Simulation summary

Within r2SCAN+rVV10, a gain peak (mostly the C-N stretch of N bonded to C and Mo) in the infrared difference spectrum (after less before, reacting groups only, field normal to the surface, 20 cm-1 line width) of the step O-H* + Mo(NtBu)2(NMe2)2 → O-Mo(NtBu)2(NMe2)* + HNMe2 on low-cristobalite SiO₂(101) (single-silanol coverage: 4.9 nm⁻²) (1.6 nm² cell) (remark: such values missed their lab check in r2SCAN+rVV10; the product may have lower forms) is found to have an ω_harm of 1263 1/cm.
The band of the bend of SiH bonded to Ge and two Si (2 modes per cell) at the reacting site after the step SiH4(g) → SiH3* + H* (at the two atoms of one dimer (bare Si and bare Ge)) on Si(001)-(2×1) surface terminated with hydrogen except at the reaction site (2.4 nm² cell) was studied in rev-vdW-DF2 (remark: the product may have lower forms), where its harmonic band position averaged over modes with intensities as weights equals 594 1/cm.
Within HSE06 at r2SCAN's lattice, the vacancy-boron pair (VN–BSi) in β-N₄Si₃ (charge 0, Cs symmetry, local vibrational mode: the only one, mainly a stretch of N-B) (remark: may lie within the host's longitudinal optical band) is found to have a harmonic vibrational wavenumber of 1189 1/cm.
The band of the bend of OH bonded to Hf (one mode per cell) at the reacting site before the step O-H* + SiMe3Cl → O-SiMe3* + HCl on (1̄11) facet of monoclinic HfO₂ hydroxylated to 2.3 terminal and 2.3 bridging OH sites per nm² (1.3 nm² cell) was studied in rev-vdW-DF2 (remark: such values missed their lab check in r2SCAN+rVV10), where its ω_harm equals 679 1/cm.